Simulation summary

Q: What does r²SCAN+D4 give for SrSiAs2O8 [No. 12]?
A: The V/N is 12.4 Å3/atom.

Q: What does HSEsol give for Ba3LaFe2O9 [No. 164] (remark: doubtful: the run may have ended in a false, metastable or unconverged electronic or spin state)?
A: The maximum spin magnetic moment on a single atom is 2.417 Bohr magnetons.

Q: What does MACE-MPA-0 (machine-learned potential) give for Ag6AsPO8 [No. 146]?
A: The formation energy from the elements is -0.98 eV atom⁻¹.

Task: estimate the DFT (r2SCAN) result for Li-site Na (Na_Li) in LiUO3 [No. 161] (1 in 8).
Answer: total spin moment per cell 8.001 Bohr magnetons and maximum spin magnetic moment on a single atom 1.096 Bohr magnetons

Task: estimate the DFT (PBEsol) result for NaNbRhIn [No. 216].
Answer: V/N 16.7 Å3/atom

Q: What does hybrid DFT (HSE06) give for SrCaZn2Si2 [No. 164]?
A: The computed band gap E_g is 0.00 eV.

Task: estimate the DFT (r2SCAN) result for neutral antisite Hf on the Zr sublattice (Hf_Zr) in Hf3Zr3GaBi2 [No. 189] (27-atom cell).
Answer: average nearest-neighbor outward relaxation at the defect site -0.005 Å and max. displacement of host atoms 0.011 Å

Task: estimate the r²SCAN+SOC result for Al-site Zn (Zn_Al) in ZrIn2Al [No. 139] (1 in 9).
Answer: mean density of states in a window of roughly ±0.4 eV centred on E_F 0.357 states/eV per atom

Q: What does hybrid DFT (HSE06) give for Mg8Ga2SnPb [No. 139] (remark: doubtful: it includes the strain energy of another functional's geometry)?
A: The formation energy from the elements is -0.13 eV atom⁻¹.

Q: What does v2-sregTM give for a (110) film of MgScZr2 (about 9 Å thick)?
A: The mean density of states in a window of roughly ±0.2 eV centred on E_F is 1.417 states/eV per atom.

Task: estimate the DFT (r2SCAN) result for Fe-site Pt (Pt_Fe) in YFe2SiP [No. 107] (1 in 10).
Answer: lattice parameter a 3.886 Å, unit-cell parameter c 9.505 Å, average distance from the impurity site to the 4 nearest atoms 2.374 Å and lattice volume change on a per-atom basis 1.575 %

Task: estimate the HISS+SOC result for the (100) surface of La2OSe2 [Cmc21] (6.2 Å film).
Answer: computed band gap E_g 2.73 eV

Q: What does DFT-LDA give for a neutral Zr vacancy in ZrPd4Zn5 [P4/mmm] (40-atom cell)?
A: The mean density of states in a window of roughly ±0.4 eV centred on E_F is 0.458 states/eV per atom.

Q: What does hybrid DFT (HSE06) give for Nb-site Sb (Sb_Nb) (site 3 of 3) in Ti2Nb4N3 [No. 8] (1 in 12)?
A: The mean density of states in a window of roughly ±0.4 eV centred on E_F is 0.324 states/eV per atom.

Task: estimate the DFT (PBEsol) result for Zr-site Ca (Ca_Zr) (8-fold site) in Zr3GeO8 [No. 121] (1 in 6).
Answer: total spin moment per cell 2 Bohr magnetons and maximum spin magnetic moment on a single atom 0.187 Bohr magnetons

Task: estimate the mBEEF result for the (10-11) surface of La4ZnAl2 [No. 166] (4.5 Å film).
Answer: mean density of states in a window of roughly ±0.2 eV centred on E_F 1.382 states/eV per atom

Q: What does DFT-LDA give for ordered CdS0.75Te0.25 [No. 8] (remark: doubtful: the gap is so narrow that the bands may be inverted)?
A: The directionally averaged hole effective mass (harmonic mean) is 0.166 m0.

Q: What does DFT (r2SCAN) give for V2MoSi [No. 40]?
A: The lattice parameter a is 4.725 Å, the lattice parameter b is 6.720 Å and the unit-cell parameter c is 6.726 Å.

Task: estimate the WC result for SrLaCuSe3 [No. 11].
Answer: computed band gap E_g 0.66 eV

Task: estimate the SevenNet-l3i5 (machine-learned potential) result for La3Si2CO9F3 [No. 38].
Answer: V/N 13.5 Å3/atom

Q: What does hybrid DFT (HSE06) give for Te substituting for Sn in Sn6SiO8 [I-4m2] (1 in 12)?
A: The computed width of the largest electronic gap close to E_F is 1.401 eV and the computed energy of the lowest unoccupied state relative to the highest occupied state is 1.401 eV.

Task: estimate the HSE12s result for Nb3Zn [Pm-3n].
Answer: mean density of states in a window of roughly ±0.4 eV centred on E_F 1.019 states/eV per atom

Task: estimate the PET-OMat-S (machine-learned potential) result for Pt-site Pd (Pd_Pt) in C15 Laves phase BaPt2 (1 in 16).
Answer: substitution energy 0.25 eV

Task: estimate the hybrid DFT (HSE06) result for BiTeS [No. 12] (remark: doubtful: the k-mesh, or the interpolation on it, may be too coarse).
Answer: computed band gap E_g 0.00 eV

Task: estimate the SevenNet-l3i5 (machine-learned potential) result for Al-site Sn (Sn_Al) (next to 1 C and 3 N) in Al8C3N4 [No. 166] (1 in 24).
Answer: substitution energy 2.27 eV

Task: estimate the DSH result for ThZrTiO6 [No. 8].
Answer: computed band gap E_g 6.39 eV

Task: estimate the DFT (r2SCAN) result for a neutral Zn vacancy (site 2 of 3) in PtZn3 [C2/m] (32-atom cell, Pt-rich).
Answer: defect formation enthalpy ΔH_f 0.27 eV

Q: What does optPBE-vdW give for Sc-site Zr (Zr_Sc) in NaScP2S6 [No. 43] (1 in 4) (remark: doubtful: it includes the strain energy of another functional's geometry)?
A: The substitution energy is 1.63 eV.

Q: What does r²SCAN+rVV10 give for the (010) surface of HPbOI [Pnma] (6.3 Å film)?
A: The ionization potential (IP) is 5.69 eV.

Q: What does SevenNet-l3i5 (machine-learned potential) give for Cd2Sn2SeS2Te [No. 99]?
A: The V/N is 26.2 Å3/atom.

Task: estimate the DFT-LDA result for hcp metallic silver [No. 194].
Answer: mean density of states in a window of roughly ±0.4 eV centred on E_F 0.288 states/eV per atom

Task: estimate the PET-OMAD-S (machine-learned potential) result for TiSiSb [P4/nmm].
Answer: C44 101.3 GPa, ν_H 0.204, polycrystalline longitudinal elastic wave velocity v_l 5.992 km s⁻¹, polycrystalline transverse sound velocity 3.655 km s⁻¹ and θ_D from elastic constants 462.9 K